Calculated properties

tetragonal P42/nmc ZrO<sub>2</sub> with Sc substituting 12.5% of the cation sites and charge-compensating vacancies on 3.12% of the O sites, in-plane lattice fixed to the polar phase's (111) plane at +2% biaxial strain, most stable orientation of this phase, one Zr<sub>28</sub>Sc<sub>4</sub>O<sub>62</sub> special quasirandom structure | r2SCAN+rVV10 (remark: the tetragonal cell is distorted, and is tetragonal only on average) | mean Born effective charge of Sc 3.92 e | mean Born effective charge of Zr 5.34 e | mean Born effective charge of O -2.66 e